First-principles data

| Compound | Symmetry | System | Functional | Remark | Lowest principal value of the elastic dipole tensor for q = -1, E$_F$ = E$_{VBM}$ (positive = expansive) [eV] | P$_2$ (principal elastic dipole components ordered P$_1$ ≤ P$_2$ ≤ P$_3$, positive = expansive), q = -1, E$_F$ = E$_{VBM}$ [eV] | Largest elastic dipole eigenvalue at charge -1, Fermi energy at the valence-band maximum (positive if the lattice expands) [eV] |
|---|---|---|---|---|---|---|---|
| α-quartz SiO$_2$ | P3$_2$21 | H–C complex (H$_{i}$–C$_{O}$), lowest-energy configuration for each charge state | HSE06 | not checked against measurements | -0.5 | 1.1 | 7.6 |